Computed values

formula; symmetry; system; method; result; experiment
magnesium tungsten nitride (Mg3W7N12); P-31m; -; r2SCAN meta-GGA; ΔE_f -0.8 eV/atom; -
Rh2Sb2Se5; Cm; no spin; r2SCAN+rVV10; ΔE_f -0.2 eV/atom; -
tantalum nitride (Ta4N5); I4/m; -; r2SCAN meta-GGA; "ρ_calc 13.12 g cm⁻³; energy above the convex hull of competing phases 52 meV atom⁻¹; atomisation energy per atom 7.47 eV/atom; density of states at the Fermi level 0.16 per eV per atom"; -
beryllium vanadium oxide (BeV4O9); P4/n; -; r2SCAN+U; ρ_calc 3.76 g cm⁻³; -
scandium chromium sulfide (Sc2Cr3S12); C2/m; -; HSE06 hybrid DFT; calculated smallest direct gap 0.98 eV; -
nickel iron indium oxide (NiFe5In6O18); P-62m; -; r2SCAN+U+rVV10; ΔE_f -1.7 eV/atom; -
Fe2SBr2; P21/m; -; r2SCAN+rVV10; mean atomic volume 23 Å³/atom; -
CaCu5-type LaCo5; P6/mmm; -; r2SCAN meta-GGA; "ρ_calc 8.13 g cm⁻³; energy above the convex hull of competing phases 66 meV atom⁻¹; atomisation energy per atom 4.55 eV/atom; density of states at the Fermi level 0.77 per eV per atom"; density = 7.983 g/cm³ (CaCu5 type, X-ray density)
hafnium tantalum carbide (Hf2TaC); C2; -; r2SCAN meta-GGA; ΔE_f -0.5 eV/atom; -
molybdenum silicide (Mo9Si); P2/m; -; r2SCAN meta-GGA; net magnetization 0.0 μB/atom; -
Mg2NBr; R-3m; -; HSE06 hybrid DFT; calculated band-gap energy 3.3 eV; -
SnSc2Sb2S8; C2/m; -; HSE06+D3; mean atomic volume 24 Å³/atom; -
Hf2TaC2N; P63/mmc; -; r2SCAN meta-GGA; ΔE_f -1.3 eV/atom; -
Ru2SiO7; P2221; -; r2SCAN+rVV10; "ρ_calc 5.08 g cm⁻³; energy above the convex hull of competing phases 33 meV atom⁻¹; atomisation energy per atom 5.45 eV/atom; density of states at the Fermi level 0.05 per eV per atom"; -
ErOSeH; P4/nmm; -; r2SCAN+rVV10; "ρ_calc 6.90 g cm⁻³; energy above the convex hull of competing phases 16 meV atom⁻¹"; -
CO2; Pbcn; -; the RPA on formation and cohesion (on r2SCAN's orbitals); "ΔE_f^RPA -1.37 eV/atom; cohesive energy in the random-phase approximation 5.37 eV/atom"; -